We ran DFT-PBEsol on AgNaTa2O6 (space group Amm2) and found that its lowest optical phonon frequency at Γ (imaginary shown as negative) is 15.34 cm^-1, its average electronic part of the relative permittivity is 5.929 and its mean long-wavelength refractive index is 2.435.
We ran DFT-PBEsol on LiNiC2O6 (space group R-3) and found that its lowest optical phonon frequency at Γ (imaginary shown as negative) is -186.9 cm^-1.
We ran PET-OMat-S (machine-learned potential) on MnGe4S5 (space group I4) (remark: not the ground state) and found that its lowest optical phonon frequency at Γ (imaginary shown as negative) is 59.62 cm^-1.
When TiIrRhGa (space group I-4m2) is calculated with DFT-PBEsol, the lowest optical phonon frequency at Γ (imaginary shown as negative) is 134.9 cm^-1.